Simulation summary

- C_i point defect near the interface of a-Al2O3 on a-InGaZn4O7, amorphous Al2O3 side of interface 2, depth 2.0 Å, bound to 1 Al and 2 O in the +2 charge state, 2 Al and 1 O in the 0 state: HSE06 (remark: one site in one model; shallow levels aren't counted; includes a wider rearrangement of the stack) stable charge state q for any EF in the a-InGaZn4O7 gap 2 e